Within r2SCAN meta-GGA, H solute atom in the Σ9 (114)/[1-10] symmetric tilt GB of face-centred cubic Ir (most stable solute configuration, Γ = 1/1.25 atoms/nm²) is found to have a shortest H-Ir distance from the solute of 1.74 angstrom, a net atomic charge of the H solute (Bader) of -0.07 e and a Voronoi atomic volume of segregated H of 10.5 Å3.